Formula	Space group	Method	Volume per atom [A^3/atom]
Ba2CuMgMn2F14	P-1	r2SCAN+U	13.2